Calculated properties

InGaZnO₄ in a low-density amorphous state at 5.24 g/cm³, Zn atom (bonded to 4 O at 1.94 to 2.05 Å), undefected host, quenched structure no. 1 / r2SCAN with semicore states (remark: such values missed their lab check; a learned potential made the glass) / quadrupole coupling C_Q of ⁶⁷Zn 21.1 MHz